First-principles data

Task: estimate the optB88-vdW//r2SCAN+rVV10 result for the reaction SiMe2(nBu)(NMe2) → SiMe2(nBu)* + NMe2* (SiMe2(nBu)(NMe2) = butyl(dimethylamino)dimethylsilane) on amorphous Al₂O₃ surface with an OH density of 7.2 nm⁻² (2.22 nm² of surface per supercell) (remark: r2SCAN+rVV10 missed its lab check on barriers; one patch of a glass that a learned potential made; the slab has a lower form).
Answer: reaction barrier from the adsorbed state 1.54 eV and ΔETS (vs. separated reactants) -0.06 eV

Task: estimate the optB88-vdW//r2SCAN+rVV10 result for the reaction Si-H* + Hacac → Si-acac* + H2 (Hacac = acetylacetone (enol)) on Si(100)-2×1:H, with a single H on every dimer atom (1.18 nm² of surface per supercell) (remark: r2SCAN+rVV10 missed its lab check on barriers; a higher saddle may lie on the way).
Answer: reaction barrier from the adsorbed state 1.29 eV and ΔETS (vs. separated reactants) 0.77 eV

Task: estimate the rev-vdW-DF2//r2SCAN+rVV10 result for the reaction O-Hf(C5H5)(NMe2)2* + MeOH → O-Hf(C5H5)(NMe2)(OMe)* + HNMe2 (co-reactant's ligand exchange; following O-H* + HfCp(NMe2)3 → O-Hf(C5H5)(NMe2)2* + HNMe2; the grafted Hf is bonded to one O of the surface) on alpha-cristobalite SiO₂ (101) surface, single silanol coverage 4.9 /nm² (slab model with a 1.63 nm² lateral cell) (remark: r2SCAN+rVV10 missed its lab check on barriers; a higher saddle may lie on the way; a lower path may exist; the saddle covers only part of the step).
Answer: energy barrier measured from the adsorbed state 0.52 eV, relative energy of the transition state (zero = separated reactants) -0.27 eV and energy barrier of the reverse surface reaction, from adsorbed products 0.36 eV

Q: What does RPBE//r2SCAN+rVV10 give for the reaction CH3* + H* → CH4(g) (recombinative desorption) at two neighbouring top atoms (Ge-CH3 and Ge-H) on otherwise H-terminated Si(111) (slab model with a 1.15 nm² lateral cell) (remark: r2SCAN+rVV10 missed its lab check on barriers; a state with two lone dangling bonds may have a lower, spin-polarized form)?
A: The forward reaction barrier, Ea,fwd is 2.41 eV and the energy barrier of the reverse surface reaction, from adsorbed products is 1.48 eV.

Q: What does HSE06-D3(BJ)//r2SCAN+rVV10 give for the reaction H2O(g) → OH* + H* (dissociative adsorption; OH goes to the Si atom and H to the C atom) at an atom of a step's edge and a top atom bonded to it (bare Si and bare C) on otherwise hydrogen-terminated 4H-SiC(000-1) surface with steps one bilayer high (slab model with a 2.62 nm² lateral cell) (remark: r2SCAN+rVV10 missed its lab check on barriers)?
A: The energy barrier measured from the adsorbed state is 0.15 eV, the relative energy of the transition state (zero = separated reactants) is -0.83 eV and the reverse activation barrier Ea(rev) is 2.99 eV.

Q: What does r2SCAN+rVV10 give for the etch step (*N)2(*NH)HfF + H2O(g) → (*N)2HfF(OH)···*NH2 (H2O adding across the Hf-N back bond (to *NH); Hf in place of the reacting Si atom; the site also has a dative bond to *NH) on β-Si₃N₄(0001) with a mixed termination of 6.0 NH₂ nm⁻² and 6.0 NH nm⁻² (simulation box with 1.50 nm² in-plane area) (remark: this method missed its lab check on barriers)?
A: The activation energy Ea with respect to the adsorbed reactant state is 0.47 eV, the transition state energy ETS referenced to the free reactants is -0.35 eV and the backward barrier is 0.77 eV.